formula & case & method & remark & ΔBE_final(Zn 2p3/2) vs. substrate peak [eV] \\
\hline
hydroxylated w-ZnO(0001) with a bridging OH coverage of 5.6 nm⁻² & surface Zn atom (bonded to 5 O; 1.1 Å below the adsorbate-free surface's top heavy atom; one of 2 alike) beside intact adsorbed SiMe3(NMe2), at a coverage of 0.92/nm² & r2SCAN ΔSCF on r2SCAN+rVV10 geometries & its lab check passed, but had no case like this; the slab has an unscreened polarization field; a bond of the surface opens & 0.44 \\